First-principles data

[HSE06 ΔSCF on r2SCAN+rVV10 geometries] Si(100)-(2×1) with every dimer capped by one OH and one H, the OH groups aligned on one side of the row, surface O atom (bonded to H and Si, and to Ta of the adsorbate; donating an H bond to O; 0.1 Å below the adsorbate-free surface's top heavy atom) beside intact adsorbed TaF5, coverage 0.85 × 10¹⁴ cm⁻² (remark: its lab check passed, but had no case like this; the surface is metastable, as it has a lower form): BE(O 1s) relative to E_vac of the surface prior to adsorption (single-line experimental calibration) = 537.59 eV
[HSE06 on r2SCAN geometries] a-GaZnO (Ga:Zn = 1:5), Zn atom (neighbours O at 1.94, 1.94, 2.06, 2.14 and 2.35 Å; nearest metal Zn at 2.95 Å; 2.51 Å from the defect) at interstitial H (charge +1; as a hydroxyl; nearest metals Zn at 2.4 Å, Zn at 2.4 Å, Zn at 2.5 Å, Zn at 2.6 Å and Zn at 2.8 Å) (remark: such values missed their lab check; a learned potential made the glass; includes a lasting rearrangement of the glass): ⁶⁷Zn quadrupolar coupling constant C_Q = -26.1 MHz, electric-field-gradient (EFG) asymmetry η = 0.19
[harmonic transition-state theory on rev-vdW-DF2] Al(C2H5)* dissociation to Al* + C2H5* on the Al-terminated (100) surface of NiAl (remark: this method missed its lab check on barriers; the barrier may be too low, as DFT didn't follow the whole path): lg(k_fwd/s⁻¹) at 200 °C = 5.4, lg(k_fwd/s⁻¹) at 300 °C = 6.5, lg(k_fwd/s⁻¹) at 400 °C = 7.3, base-10 logarithm of the per-site reverse rate constant in s⁻¹ at 300 °C and unit coverages = 4.3
[ωB97M-V/C-PCM//B3LYP-D4] the aqueous cleavage of the Ge-Ge bond of GeH2(GeH3)-GeH3 (a cluster model of germanium) by HF2⁻, no further explicit waters, etchant at 1 mol/L, direct path with no adduct (remark: this method missed its lab check; the change with temperature is unreliable; with so few waters the barrier may be far off; ωB97M-V's barriers for Ge and SiGe are far above those from measured etch rates): base-10 logarithm of the per-bond Eyring rate in s⁻¹ at 80 °C and an etchant concentration of 1 mol L⁻¹ = -7.3